Calculations on TlAlGeSiO6 (I41/a) with r²SCAN yield a mean atomic volume of 15.8 A^3/atom.